Calculations on intermetallic YFeRh4Ga2 (space group P4/mmm) with r2SCAN yield an yttrium 4d occupation number per atom of 2.2, a centroid of the occupied Y 4d PDOS (EF = 0) of -3.24 eV, an iron 3d occupation number per atom of 6.4, a centroid of the occupied Fe 3d PDOS (EF = 0) of -3.98 eV, a rhodium 4d occupation number per atom of 8.4 and a centroid of the occupied Rh 4d PDOS (EF = 0) of -2.78 eV.

Calculations on GeVF4 (space group Pmn2_1) with r2SCAN+U yield a germanium 4s occupation number per atom of 1.8, a DOS-weighted average of E − E_VBM over occupied Ge 4s states of -6.13 eV, a germanium 4p occupation number per atom of 0.9, a DOS-weighted average of E − E_VBM over occupied Ge 4p states of -6.31 eV, a vanadium 3d occupation number per atom of 3.4 and a DOS-weighted average of E − E_VBM over occupied V 3d states of -0.83 eV.

With r2SCAN+U+rVV10, we obtain for the copper nickel bromide CuNi5Br12 (space group C2/m) a copper 3d occupation number per atom of 9.5, a DOS-weighted average of E − E_VBM over occupied Cu 3d states of -3.59 eV, a nickel 3d occupation number per atom of 8.3, a DOS-weighted average of E − E_VBM over occupied Ni 3d states of -3.59 eV, a bromine 4p occupation number per atom of 5.5 and a DOS-weighted average of E − E_VBM over occupied Br 4p states of -2.32 eV.

With r2SCAN, we obtain for ScAuGa (space group Pnma) a scandium 3d occupation number per atom of 1.8, a centroid of the occupied Sc 3d PDOS (EF = 0) of -2.18 eV, a gold 5d occupation number per atom of 9.5, a centroid of the occupied Au 5d PDOS (EF = 0) of -5.49 eV, a gallium 4s occupation number per atom of 1.3 and a centroid of the occupied Ga 4s PDOS (EF = 0) of -6.95 eV.